First-principles data

According to rev-vdW-DF2, the reaction Co(iPr-amd)2* → Co(CH3CH(CH2)NC(CH3)NCH(CH3)CH3)(iPr-amd)* + H* on Co/Si-terminated CoSi(100) precovered with 2.6 CH3 per nm² (1.56 nm² cell, iPr-amd: N,N'-diisopropylacetamidinate) (remark: this method missed its lab check on clean surfaces' barriers; a bond is so stretched that an adsorbate may be little more than its pieces) has a forward activation barrier from the adsorbed reactant of 1.01 eV.

According to rev-vdW-DF2, CHCHCHCHC(ads) → CHCHC(ads) + C2H2(ads) on ZrSi2(021) (Si termination, axis order c < a < b) (remark: this method missed its lab check) has a forward activation barrier from the adsorbed reactant of 0.67 eV.

At the r2SCAN+rVV10//rev-vdW-DF2 level, the reaction Ni(tmeda)Cl2* → Ni(tmeda)Cl* + Cl* on Ni/Si-terminated NiSi(111) precovered with 2.6 Si per nm² (1.54 nm² cell, tmeda: tetramethylethylenediamine) (remark: the same calculation in rev-vdW-DF2 missed its lab check on clean surfaces' barriers; an adsorbed state may be short-lived; the surface itself rearranges; may be bound too weakly, as this method favours another spin; further bonds break past the saddle) shows a forward activation barrier from the adsorbed reactant of 0.20 eV.

According to r2SCAN+rVV10//rev-vdW-DF2, the reaction MoI4* → MoI3* + I* on Si-terminated tetragonal MoSi2(112) precovered with 4.0 N(CH3)2 per nm² (1.24 nm² cell) (remark: the same calculation in rev-vdW-DF2 missed its lab check on clean surfaces' barriers; it may split as it lands; the saddle has no imaginary mode on a rigid slab; the layer rearranges into a higher form than its reference, and a lower one may exist) has a forward activation barrier from the adsorbed reactant of 0.59 eV.